Calculated properties

| compound | space group | system | theory | remark | result |
|---|---|---|---|---|---|
| S1 Se1 Zr1 | P3m1, trigonal | external pressure of 4.5 GPa | GFN1-xTB (tight binding) | doubtful: it relaxed to a cell whose proportions differ from the given one's by over 8% | average volume per atom 21.2 A^3/atom |
| AlB2N3 | Imm2 | -0.5% uniaxial strain along [010] | GGA-PBEsol | without LO-TO splitting | maximum zone-center phonon frequency (no LO-TO splitting) 945 cm^-1 |
| Ba1 Li1 Sb1 | P-6m2, hexagonal | using the LiBaAs cell parameters | HSE06@PBE | - | computed VBM–CBM gap 0.97 eV |
| Ga1 Na1 Te2 | P-3m1, trigonal | - | BEEF-vdW | - | formation enthalpy -0.44 eV per atom |
| InAl3As3P | Pm | - | GGA-PBEsol | - | average volume per atom 23.4 A^3/atom |
| Cu2 La1 P2 | I4/mmm, tetragonal | - | r²SCAN | - | (ρλ)_c 12.35 10⁻¹⁶ Ω m² |
| Ba1 Cu2 O3 Se1 Ti1 | P1, triclinic | - | GGA-PBEsol | without LO-TO splitting | maximum zone-center phonon frequency (no LO-TO splitting) 693 cm^-1 |
| Ga2 Mg1 O4 | R3m, rhombohedral | - | SCAN+rVV10 | - | formation enthalpy -2.44 eV per atom |
| Li2 Se1 Sn1 Sr1 Te3 | Cm, monoclinic | - | r²SCAN+D3(BJ)-ATM | doubtful | ε_∞ (isotropic average) 6.388; isotropically averaged refractive index n(λ → ∞) 2.527 |
| Cu1 Hf1 Ti1 | I4mm, tetragonal | - | r²SCAN | - | lowest q = 0 optical phonon frequency ν_opt (minus sign if imaginary) 138.9 cm^-1 |
| Al1 Cd3 In1 S6 | R3m, rhombohedral | - | rVV10 | - | formation enthalpy -0.71 eV per atom |
| P1 Se4 Y1 | P-1, triclinic | - | r²SCAN+D3(BJ) | without LO-TO splitting | maximum zone-center phonon frequency (no LO-TO splitting) 474 cm^-1 |
| Bi2 Cs2 Pb1 Sr1 | P-4m2, tetragonal | - | r²SCAN | - | formation enthalpy -0.66 eV per atom |
| Co2 Hf1 Si2 | I4/mmm, tetragonal | - | vdW-DF3-opt2 | - | electronic DOS in a window of about ±0.2 eV centered on the Fermi energy 0.538 states/eV per atom |
| As1 Ca1 H1 | Pnma, orthorhombic | - | optB86b-vdW | - | average volume per atom 18.7 A^3/atom |
| Ag1 Br6 Sr1 | P-1, triclinic | - | PET-OMAD-S (machine-learned potential) | - | bulk modulus B 12 GPa |